## wurtzite Zn$_{0.67}$Mg$_{0.33}$O with 16.7% Ca on the cation sublattice, no applied stress, one SQS realization with cell contents Zn$_{24}$Mg$_{16}$Ca$_8$O$_{48}$
r2SCAN+rVV10 results
remark: not checked against measurements
basal-plane static dielectric constant at fixed strain: 7.20
ε$_∥$(0) for E ∥ c at fixed strain: 8.85

## bare GaN(10-10), ordered monolayer of the sulfonic acid C6H6O3S (R-SO3H → RSO3* + H*, R = phenyl, H* on a surface anion)
r2SCAN+rVV10 on rev-vdW-DF2 geometries results
remark: this kind of calculation missed its lab check
packing density with the lowest energy per molecule among 2.43, 3.04 and 4.06: 3.04 molecules/nm²

## monoclinic HfO2(001) on amorphous SiO2, O vacancy (charge +2; 6.2 Å into the amorphous SiO2 from the interface; nearest its centre are Si at 2.1 Å, O at 2.3 Å and O at 2.5 Å) in a stack
PBEsol on HSE06 geometries results
remark: atoms' shifts narrowly missed their lab check; one small model of the interface; includes a wider rearrangement of the stack; atoms move off their sites
defect-induced chemical shift of the oxygen 1s binding energy (initial state, one atom, 2nd highest value among 3 environments at 2.8 Å from the defect centre): 1.05 eV
defect-induced O 1s core-level binding energy shift (initial-state approximation, single atom at 2.8 Å from the defect centre, highest-valued of 3 groups there): 2.14 eV
change in initial-state O 1s binding energy caused by the defect at one atom 3.0 Å from its centre: 0.91 eV
defect-induced initial-state Si 2p binding-energy shift for one atom 3.2 Å from the defect center (lower-valued of 2 site types at that distance): 0.75 eV
initial-state Si 2p BE shift due to the defect for the atom with the higher of 2 distinct values 3.2 Å from its center: 1.32 eV
change in initial-state Si 2p binding energy caused by the defect at one atom 3.6 Å from its centre: 1.05 eV

## reaction Al(MeCp)Cl* → Al(MeCp)* + Cl* on Al-terminated D023-ZrAl3(110)
harmonic transition-state theory on r2SCAN+rVV10//rev-vdW-DF2 results
remark: the same calculation in rev-vdW-DF2 missed its lab check on barriers
200 °C forward rate constant, log10(k/s⁻¹): 11.3
300 °C forward rate constant, log10(k/s⁻¹): 11.6
400 °C forward rate constant, log10(k/s⁻¹): 11.8
common logarithm of the rate constant of the back reaction in s⁻¹ per site, at 300 °C and unit coverages: 10.6

## Au(001)/P4mm-PbZr$_{0.5}$Ti$_{0.5}$O$_3$(001)/Au(001) junction in short circuit, 17 cation planes thick, ending in PbO, ordered alloy, fcc Au strained to fit the film, abrupt single-domain model
PBEsol on r2SCAN+rVV10 geometries results
remark: not checked against measurements
out-of-plane E-field in the film (negative if depolarizing): -3.2 MV/cm

## hydrogen interfacial diffusion at the coincidence-lattice interface of Cu(111) against Ta-terminated WC-type TaN(0001), 4:3 surface unit cells, twist angle 30°, in-plane strain in TaN of -0.6% and -0.6%
r2SCAN meta-GGA results
remark: this method missed its lab check; an idealized interface
energy of H in the substitutional position above its ground-state configuration there: 0.58 eV
interstitial hydrogen energy relative to the most stable hydrogen state there: 0.00 eV

## Ge(111), with one H on each top Ge atom, etch step (*Ge)SiH3 + H2O(g) → *GeH + SiH3(OH)(g) (H2O breaking the last Si-Ge back bond), 1.25 nm² cell
r2SCAN+rVV10 results
interatomic distance between the newly bonded Ge and H atoms in the product: 1.54 Å

## Bi_4/CoSi$_2$(111) (bare, Si-Co-Si-terminated), adsorption only, no surface reaction
RPBE results
remark: the same calculation in r2SCAN+rVV10 missed its lab check; a larger cell may hold a lower, longer shape
heaped or upright minus flat-lying energy difference: 0.94 eV

## the aqueous cleavage of the Si-N bond of Si(NH2)3-NH2 (a cluster model of silicon nitride) by water, no further explicit waters, etchant at 1 mol/L, associative path
ωB97M-V/C-PCM//B3LYP-D4 results
remark: this method missed its lab check; the change with temperature is unreliable; ωB97M-V's Si-N barriers are far below those from measured etch rates
common logarithm of the transition-state theory (TST) rate per bond per second in pure water at 80 °C: -3.9
common logarithm of the transition-state theory (TST) rate per bond per second in pure water at 160 °C: -1.5

## ordered Hf$_{0.5}$Zr$_{0.5}$O$_2$ (Pc, #7), gallium replacing hafnium paired with tantalum replacing hafnium, polar orthorhombic phase, alternating Hf/Zr (001) layers, charge state -2
r2SCAN meta-GGA results
remark: such values missed their lab check
O 1s E$_B$(defective) − E$_B$(pristine) in the initial-state picture for an atom 1.3 Å from the defect centre: -0.20 eV
O 1s E$_B$(defective) − E$_B$(pristine) in the initial-state picture for an atom 1.6 Å from the defect centre: -0.53 eV
O 1s E$_B$(defective) − E$_B$(pristine) in the initial-state picture for an atom 2.3 Å from the defect centre: -0.39 eV
O 1s E$_B$(defective) − E$_B$(pristine) in the initial-state picture for an atom 2.7 Å from the defect centre: -0.32 eV
initial-state O 1s ΔBE referenced to the defect-free host (1 atom, distance to defect center 2.9 Å, algebraic minimum over 2 nonequivalent sites at that distance): -0.37 eV
initial-state O 1s core-level shift (CLS, binding-energy scale) from pristine bulk for one atom in the shell 2.9 Å from the defect center, higher in value of the shell's 2 site classes: -0.04 eV

## GeSe$_2$ (amorphous), reaction Ge-Se + HCl → Ge-Cl + H-Se of one molecule with one Ge-Se bond, at one Ge–Se–Ge linkage of 79°, 2.4 Å breaking bond selected for a low-energy final state, target Ge bonded to 4 Se, leaving Se to 2 Ge
PBE0-D3(BJ) on r2SCAN+rVV10 geometries results
remark: barely checked against measurements; a learned potential made the glass; probably about 0.2 eV too low, to judge by coupled cluster on molecules; the highest of 3 saddles
barrier height ΔE‡ relative to the infinitely separated molecule and glass: 0.52 eV
E$_{TS}$ − E(lowest state of the molecule beside the bond): 0.96 eV

## W (Im$\bar{3}$m, #229), vacancy-mediated migration of lanthanum, substituting for W, as a complex with a vacant W site
RPBE on r2SCAN geometries results
remark: not checked against measurements
3D migration barrier: 2.70 eV
highest saddle-point energy for solute jumps, relative to the most stable solute–vacancy pair: 2.70 eV

## molybdenum silicide (MoSi$_2$) (I4/mmm, #139), zirconium replacing silicon
r2SCAN meta-GGA results
net Bader charge of zirconium: 1.42 e
Zr magnetic moment: 0 μ_B
V$_{rel}$: 12.3 Å³
nearest Zr–Mo separation: 2.68 Å
nearest Zr–Si separation: 2.69 Å

## hydroxyl-terminated bixbyite In$_2$O$_3$(111) with 3.4 bridging OH groups per square nanometer, surface In atom (bonded to 5 O, and to F of the adsorbate; 1.7 Å below the adsorbate-free surface's top heavy atom) beside reacted HF (split into F (on In) and H (on O)), 0.56 nm⁻² coverage
r2SCAN+rVV10 results
remark: other products may be lower
length of the shortest indium–oxygen bond: 2.08 Å
longest In–O bond length: 2.34 Å
In–F bond length to the adsorbate: 2.06 Å

## HfO$_2$:La,Si (antipolar Pbca, La = 12.5% of cations, Si = 6.25% of cations, compensating V_O = 3.12% of O sites), no applied stress, one SQS realization with cell contents Hf$_{26}$La$_4$Si$_2$O$_{62}$
DFT (PBEsol) results
remark: not checked against measurements
calculated E$_g$ (counting any defect levels): 4.0 eV

## adsorbate-free Si(111) (2×2) surface with adatoms and rest atoms, surface Si atom (bonded to 3 Si, and to Cl of the adsorbate; 0.2 Å above the adsorbate-free surface's top heavy atom) beside reacted SiMe3Cl (split into C3H9Si (on Si) and Cl (on Si)), 0.65 nm⁻² coverage
r2SCAN ΔSCF on r2SCAN+rVV10 geometries results
remark: its lab check passed, but had no case like this; the real surface's full reconstruction is left out; other products may be lower
Si 2p3/2 core-level binding energy (CLBE, from the surface's pre-adsorption vacuum level, aligned to one measured peak): 105.10 eV
ΔBE(Si 2p3/2) vs. the substrate peak: 1.03 eV
initial-state Si 2p3/2 chemical shift referenced to the substrate signal: 1.04 eV
ΔBE_final(Si 2p3/2) vs. substrate peak: -0.01 eV